compound	symmetry	method	result
trigonal Cs₃TlNp₂O₉	P-3m1	r²SCAN	electron density of states mass 33 m_e; effective density of conduction states at 300 K 4.7e+21 per cm³; distance to the next conduction band 0.00 eV; hole mass 1.5 m_e; hole density of states mass 1.4 m_e; effective density of valence states at 300 K 4.1e+19 per cm³
USnSe3	P21/m	r2SCAN+rVV10	electron density of states mass 6.6 m_e; effective density of conduction states at 300 K 4.3e+20 per cm³; distance to the next conduction band of its spin 0.00 eV; distance to the conduction bottom of the other spin 0.97 eV; hole mass 0.65 m_e; hole density of states mass 0.64 m_e
tetragonal BaSn₂BrF₅	P4/nmm	r²SCAN	electron density of states mass 0.57 m_e; effective density of conduction states at 300 K 1.1e+19 per cm³; distance to the next conduction band 0.68 eV; hole mass 1.0 m_e; hole density of states mass 2.5 m_e; effective density of valence states at 300 K 9.9e+19 per cm³
orthorhombic C₅H₉LuN₂O₈	C222₁	r2SCAN+rVV10	electron density of states mass 7.5 m_e; effective density of conduction states at 300 K 5.2e+20 per cm³; distance to the next conduction band 0.02 eV; hole mass 5.8 m_e; hole density of states mass 7.6 m_e; effective density of valence states at 300 K 5.2e+20 per cm³
SrLa2PtO5	P4/mbm	r²SCAN	electron density of states mass 1.4 m_e; effective density of conduction states at 300 K 4.2e+19 per cm³; distance to the next conduction band 0.00 eV; hole mass 2.4 m_e; hole density of states mass 2.6 m_e; effective density of valence states at 300 K 1.1e+20 per cm³
rhombohedral Cs₄K₃NaCl₈	R-3m	r2SCAN+rVV10	electron density of states mass 0.44 m_e; effective density of conduction states at 300 K 7.3e+18 per cm³; distance to the next conduction band 0.36 eV; hole mass 6.2 m_e; hole density of states mass 6.3 m_e; effective density of valence states at 300 K 4e+20 per cm³
monoclinic Ba₂Ca(VO)₂(PO₄)₄	Pc	r²SCAN	electron density of states mass 20 m_e; effective density of conduction states at 300 K 2.3e+21 per cm³; distance to the next conduction band 0.00 eV; hole mass 19 m_e; hole density of states mass 11 m_e; effective density of valence states at 300 K 8.9e+20 per cm³
K2LiGa3F12	R-3m	r²SCAN	electron density of states mass 0.58 m_e; effective density of conduction states at 300 K 1.1e+19 per cm³; distance to the next conduction band 3.25 eV; hole mass 8.5 m_e; hole density of states mass 16 m_e; effective density of valence states at 300 K 1.6e+21 per cm³
tetragonal Al₂S₃	I4₁/amd	r²SCAN	electron density of states mass 0.42 m_e; effective density of conduction states at 300 K 6.9e+18 per cm³; distance to the next conduction band 0.06 eV; hole mass 1.2 m_e; hole density of states mass 4.3 m_e; effective density of valence states at 300 K 2.2e+20 per cm³
triclinic PbSbF₇	P-1	r2SCAN+rVV10	electron density of states mass 1.3 m_e; effective density of conduction states at 300 K 3.6e+19 per cm³; distance to the next conduction band 0.50 eV; hole mass 5.1 m_e; hole density of states mass 4.8 m_e; effective density of valence states at 300 K 2.6e+20 per cm³
monoclinic Ag₂HgIBr₃	Cm	r2SCAN+rVV10	electron density of states mass 0.32 m_e; effective density of conduction states at 300 K 4.5e+18 per cm³; distance to the next conduction band 1.78 eV; hole mass 1.5 m_e; hole density of states mass 3.8 m_e; effective density of valence states at 300 K 1.9e+20 per cm³
trigonal Tl₃SrMn₂Cl₉	P-3m1	r2SCAN+U+rVV10	electron density of states mass 1.1 m_e; effective density of conduction states at 300 K 3e+19 per cm³; distance to the next conduction band of its spin 0.28 eV; hole mass 8.1 m_e; hole density of states mass 17 m_e; effective density of valence states at 300 K 1.7e+21 per cm³
rhombohedral Tl₃La₃HfS₈	R-3m	r2SCAN+rVV10	electron density of states mass 0.87 m_e; effective density of conduction states at 300 K 2e+19 per cm³; distance to the next conduction band 0.61 eV; hole mass 0.54 m_e; hole density of states mass 0.60 m_e; effective density of valence states at 300 K 1.2e+19 per cm³
BaAl4As2O12	I4/m	r²SCAN	electron density of states mass 0.58 m_e; effective density of conduction states at 300 K 1.1e+19 per cm³; distance to the next conduction band 0.33 eV; hole mass 2.5 m_e; hole density of states mass 2.4 m_e; effective density of valence states at 300 K 9.3e+19 per cm³
monoclinic C₈H₁₇N₃O₄S₂	P2₁	r2SCAN+rVV10	electron density of states mass 8.8 m_e; effective density of conduction states at 300 K 6.5e+20 per cm³; distance to the next conduction band 0.00 eV; hole mass 6.6 m_e; hole density of states mass 11 m_e; effective density of valence states at 300 K 9e+20 per cm³
monoclinic Rb₂Li₂HfS₄	C2/m	r²SCAN	electron density of states mass 1.9 m_e; effective density of conduction states at 300 K 6.7e+19 per cm³; distance to the next conduction band 1.47 eV; hole mass 0.94 m_e; hole density of states mass 2.2 m_e; effective density of valence states at 300 K 8.1e+19 per cm³
triclinic Ca₁₀AlTi₈NbSi₁₀O₅₀	P-1	r²SCAN	electron density of states mass 3.3 m_e; effective density of conduction states at 300 K 1.5e+20 per cm³; distance to the next conduction band 0.00 eV; hole mass 4.0 m_e; hole density of states mass 2.9 m_e; effective density of valence states at 300 K 1.2e+20 per cm³
trigonal K₃LaSb₂O₆	P-3m1	r²SCAN	electron density of states mass 1.6 m_e; effective density of conduction states at 300 K 5e+19 per cm³; distance to the next conduction band 0.93 eV; hole mass 2.2 m_e; hole density of states mass 2.3 m_e; effective density of valence states at 300 K 8.8e+19 per cm³
cubic RbCaCoH₆	F-43m	r²SCAN	electron density of states mass 2.0 m_e; effective density of conduction states at 300 K 7.3e+19 per cm³; distance to the next conduction band 1.78 eV; distance to the next valence band 0.00 eV
triclinic C₁₂H₁₂ClN₃O₅	P-1	r2SCAN+rVV10	electron density of states mass 4.7 m_e; effective density of conduction states at 300 K 2.6e+20 per cm³; distance to the next conduction band 0.00 eV; hole mass 6.5 m_e; hole density of states mass 7.8 m_e; effective density of valence states at 300 K 5.4e+20 per cm³
NaIn2NpBr6	R3	r2SCAN+rVV10	electron density of states mass 18 m_e; effective density of conduction states at 300 K 1.8e+21 per cm³; distance to the next conduction band of its spin 0.08 eV; distance to the conduction bottom of the other spin 0.68 eV; hole mass 38 m_e; hole density of states mass 9.5 m_e
monoclinic C₁₇H₁₇N₃O	P2₁	r2SCAN+rVV10	electron density of states mass 26 m_e; effective density of conduction states at 300 K 3.4e+21 per cm³; distance to the next conduction band 0.00 eV; hole mass 8.2 m_e; hole density of states mass 11 m_e; effective density of valence states at 300 K 9.5e+20 per cm³
tetragonal As₂O₃	P4₂/n	r2SCAN+rVV10	electron density of states mass 1.6 m_e; effective density of conduction states at 300 K 5.1e+19 per cm³; distance to the next conduction band 0.00 eV; hole mass 3.5 m_e; hole density of states mass 7.9 m_e; effective density of valence states at 300 K 5.6e+20 per cm³
monoclinic Rb₂Li₂CeO₄	C2/m	r²SCAN	electron density of states mass 18 m_e; effective density of conduction states at 300 K 2e+21 per cm³; distance to the next conduction band 0.18 eV; hole mass 6.0 m_e; hole density of states mass 11 m_e; effective density of valence states at 300 K 9.4e+20 per cm³
triclinic Li₃Ni₂Fe₂O₈	P-1	r2SCAN+U	electron density of states mass 0.48 m_e; effective density of conduction states at 300 K 8.4e+18 per cm³; distance to the next conduction band of its spin 1.33 eV; distance to the conduction bottom of the other spin 0.21 eV; hole mass 1.5 m_e; hole density of states mass 1.3 m_e
tetragonal KAgPo	P4/nmm	r2SCAN+rVV10	electron density of states mass 0.091 m_e; effective density of conduction states at 300 K 6.9e+17 per cm³; distance to the next conduction band 1.18 eV; hole mass 0.55 m_e; hole density of states mass 1.5 m_e; effective density of valence states at 300 K 4.6e+19 per cm³
trigonal InSb₃F₁₈	P-3c1	r2SCAN+rVV10	electron density of states mass 0.75 m_e; effective density of conduction states at 300 K 1.6e+19 per cm³; distance to the next conduction band 1.20 eV; hole mass 16 m_e; hole density of states mass 17 m_e; effective density of valence states at 300 K 1.7e+21 per cm³
tetragonal Cs₂PdF₄	P4/mmm	r²SCAN	electron density of states mass 5.5 m_e; effective density of conduction states at 300 K 3.2e+20 per cm³; distance to the next conduction band 3.05 eV; hole mass 2.7 m_e; hole density of states mass 9.8 m_e; effective density of valence states at 300 K 7.7e+20 per cm³
tetragonal LiLaSbH	P4/nmm	r²SCAN	electron density of states mass 0.80 m_e; effective density of conduction states at 300 K 1.8e+19 per cm³; distance to the next conduction band 0.56 eV; hole mass 0.33 m_e; hole density of states mass 0.35 m_e; effective density of valence states at 300 K 5.2e+18 per cm³
AgCrSnSe2S2	Imm2	r²SCAN	electron density of states mass 0.29 m_e; effective density of conduction states at 300 K 3.9e+18 per cm³; distance to the next conduction band of its spin 0.12 eV; hole mass 1.6 m_e; hole density of states mass 2.1 m_e; effective density of valence states at 300 K 7.5e+19 per cm³
Na2CuInF8	P-1	r²SCAN	electron density of states mass 19 m_e; effective density of conduction states at 300 K 2.1e+21 per cm³; distance to the next conduction band 4.13 eV; hole mass 13 m_e; hole density of states mass 15 m_e; effective density of valence states at 300 K 1.5e+21 per cm³
K2CeS3	C2/m	r2SCAN+rVV10	electron density of states mass 28 m_e; effective density of conduction states at 300 K 3.7e+21 per cm³; distance to the next conduction band 0.00 eV; hole mass 5.2 m_e; hole density of states mass 9.5 m_e; effective density of valence states at 300 K 7.3e+20 per cm³